DFT results

Compound  Space group  Case  Functional  Remark  Result
TlCo2Se2(101)  #139  3.6-Å-thick slab  r2SCAN  doubtful  surface energy σ 0.54 J/m2
Ag4YLa5(110)  #123  10.6-Å-thick slab  MS0  -  density of states within about 0.2 eV of the Fermi energy 1.106 states/eV per atom
ZrTe2  #186  arsenic-for-tellurium substitution (AsTe) (site 2 of 2), substituted fraction x = 1/16  r2SCAN+D3(BJ)  -  a-axis length 3.971 angstrom; c-axis lattice parameter 13.54 angstrom; mean dopant–neighbour distance over the 3 closest atoms 2.639 angstrom; relative change in mean atomic volume -2.102 %
In3Ag2Au5(001)  #15  10.3-Å-thick slab  PBEsol  -  density of states within about 0.2 eV of the Fermi energy 0.314 states/eV per atom
RhNiCu4  P4/mmm  (110) surface, 5.4 Å film  LDA  doubtful  vacuum work function 5.05 eV
NbTa2AsP2(010)  #38  5.0-Å-thick slab  vdW-DF  -  theoretical energy band gap 0.00 eV
famatinite (Cu3SbS4)  -  rhenium-for-copper substitution (ReCu) (site 1 of 2), substituted fraction x = 1/12  rMS-RPBEl  -  density of states within about 0.4 eV of the Fermi energy 0.341 states/eV per atom
Zn4P6N12Se  I-43m  neutral N vacancy, 46-atom cell  HSE06  -  maximum host-atom displacement 0.120 angstrom